- TlNb₆Te₈ [P3̄, no. 147]: r2SCAN bulk elastic modulus 68 GPa
- (211) V₆NiSi surface [Pm3̄, no. 200]: r2SCAN surface energy 2.58 J m-2
- La₉Ni₅O₁₉ [P4/mmm, no. 123]: r2SCAN maximum atomic magnetic moment μ_max 1.50 Bohr magnetons, magnetization 0.00 T, unsigned degree of spin polarisation at EF 0.00 %, energy of the lowest non-ferromagnetic order relative to the ferromagnetic state -62 meV per magnetic atom
- PtTe2 [P-3m1]: r²SCAN+rVV10 exfoliation energy 26.5 meV Å⁻², E_exf (no vdW term) 5.8 meV Å⁻²
- stannite silver zinc tin sulfide: HSE06 calculated minimum vertical gap between the valence and conduction bands 1.35 eV, calculated band gap with SOC 1.34 eV
- rocksalt lead polonide: a fit to the RPA's screening (on r²SCAN's bands) range-separation parameter of the model dielectric function 1.14 Å⁻¹
- CaPtSi [P2₁/c, no. 14], neutral missing Ca atom (V_Ca), calcium chemical potential at its upper limit: r2SCAN defect formation enthalpy ΔHf 2.89 eV
- ScMg₁₂ [I4/mmm, no. 139], H interstitial defect (Hᵢ): r2SCAN binding energy Eb of one inserted H atom 0.17 eV, partial atomic volume of a single added H atom 1.1 Å^3, change in total magnetic moment of the cell on adding one H atom 0.00 Bohr magnetons
- Zn₂SnGeN₄ [I4̄, no. 82]: HSE06 net magnetization 0.00 μ_B/atom
- CdSnSb2 [I-42d]: HSE06+D3 calculated band gap 0.41 eV
- KZr₂Te₆ [Amm2, no. 38]: r²SCAN+rVV10 net magnetization 0.00 μ_B/atom
- (001) CsPb₂I₅ surface [I4/mcm, no. 140]: r²SCAN+rVV10 VBM depth below vacuum 5.00 eV
- PmAu5 [F-43m]: r2SCAN ρ_calc 15.78 g/cm³, formation energy ΔEcp relative to the most competing phases 16 meV per atom, D(EF) 0.46 per eV per atom
- Tl₂HgSiTe₄ [I4̄2m, no. 121]: HSE06 calculated band gap 1.13 eV
- calcium cyanamide [R3̄m, no. 166]: r²SCAN+rVV10 formation enthalpy -1.06 eV atom⁻¹; vs measured: formation enthalpy = -351.4 kJ/mol
- AgMn₄O₈ [I4/m, no. 87]: HSE06 calculated band gap 0.00 eV
- orthorhombic gadolinium molybdate: HSE06 calculated minimum vertical gap between the valence and conduction bands 5.11 eV, calculated band gap with SOC 5.09 eV
- (001) CuRuO₄ surface [Pnc2, no. 30]: r2SCAN r2SCAN E_ads(H₂, molecular) -0.07 eV
- (011̄5) Sb₃Se₄ surface [R3̄m, no. 166]: r²SCAN+rVV10 surface energy 0.15 J m-2
- triclinic CaSi₂O₅, Al interstitial defect (Alᵢ): r²SCAN, against HSE06's band edges depth of the deepest CTL from the closest band edge 3.23 eV
- Ni15Zn4Al [P4/mmm], (115) surface: r2SCAN r2SCAN E_ads(H₂O, molecular) -0.40 eV
- Pd₄Ag [R3̄m, no. 166]: r2SCAN (remark: the magnetic order is undecided) net magnetization 0.25 μ_B/atom
- Zn5Te4S [Imm2]: r²SCANh calculated minimum vertical gap between the valence and conduction bands 2.03 eV, calculated band gap with SOC 1.86 eV, ρ_calc 5.43 g/cm³, formation energy ΔEcp relative to the most competing phases 31 meV per atom
- (0001) Ge₃As₂Te₆ surface [R3̄m, no. 166]: r²SCAN+rVV10 E_vac − E_CBM (semilocal DFT) 4.29 eV, ionisation potential from a semi-local functional 4.37 eV